Compound	Symmetry	Case	Theory	Remark	N(E) within ~0.4 eV of E_F [states/eV per atom]
Cs2NbClI5	I4mm	K substituting for Cs, 12.5% K	r²SCAN	-	0.771
Ti4ZnGeC2	P-6m2	F substituting for C, 1 in 8	r2SCAN+SOC	-	0.463
S6 Sn3 Te2 Ti1	P3m1	P dopant on a S site (PS) (site 3 of 6), 1-in-24 replacement	rVV10	-	0.294
Ti4CoCu3	P4mm	-	HSE	-	0.513
Co1 Mg1 Ru1 V1	F-43m	neutral Ru vacancy (Vac_Ru), 32-atom supercell	DFT-LDA	doubtful: the average over energy may be far from the value at the Fermi level itself, and can even change the other way	0.587
rock salt indium(III) phosphide	Fm-3m	Hf dopant on an In site (HfIn), dopant: Hf, 25%	GGA-PBEsol	-	0.289
Y5Pd4Ga	P4/mmm	neutral B interstitial, 40-atom cell	GGA-PBEsol	-	0.611
Au2 Mg1 Y1	P4/mmm	neutral Au vacancy (VAu), 32-atom supercell	r²SCAN	-	0.470
Ir1 Pd3 Sc4	P4/mmm	Li dopant on a Pd site (LiPd) (14-fold site), 1-in-12 replacement	r²SCAN	-	0.616
NbPtS3Se	Pm	neutral S vacancy (site 3 of 3), 24-atom cell	SCAN+rVV10	-	0.162
Sr3Zn8Ga3	P-1	-	GGA-PBEsol	-	0.415
dinickel silicide	I4/mmm	-	optB88-vdW	-	0.555